Formula	Symmetry	Theory	Remark	Result
RbTlGe2Cl6	R3, no. 146	PET-OMAD-S (machine-learned potential)	-	bulk modulus 10 GPa
Sc5TiW2Zn4	I4mm, no. 107	HSE12s	doubtful: the cell and its end members may not have kept one structure	energy of mixing from Ti3WZn2 and Sc3WZn2 in the P4/mmm structure -21.83 meV/atom